Calculated properties

compound & symmetry & method & remark & E_f [eV atom⁻¹] \\
\hline
Fe4SiGe3 & Im-3m & PET-OMat-S (machine-learned potential) & - & -0.08 \\
HfTi2SiC4 & P3m1 & DFT (LDA) & doubtful: it includes the strain energy of another functional's geometry & -0.12 \\
GaAl2N2Sb & I-4m2 & DFT-HSE06 & doubtful: it includes the strain energy of another functional's geometry & -0.30 \\
HfCoGe2 & P4/nmm & DFT-HSE06 & - & -0.39 \\
Hf2VSe4Te2 & P3m1 & rVV10 & - & -0.89 \\
WMoCrC3 & P-6 & DFT-HSE06 & - & 0.10 \\
RbNbS3 & Cmc21 & BLYP & doubtful: it includes the strain energy of another functional's geometry & -1.25 \\
SrRhGe3 & I4mm & vdW-DF2 & - & -0.50 \\
Zr8TaW & P-1 & DFT-HSE06 & - & 0.13 \\
SrIrZnGa & R3m & r2SCAN+rVV10 & doubtful: it includes the strain energy of another functional's geometry & -0.43 \\
B4P2AsSb & P-4m2 & DFT-HSE06 & - & -0.11 \\
La2PtGa & Amm2 & OFR2 & - & -0.89 \\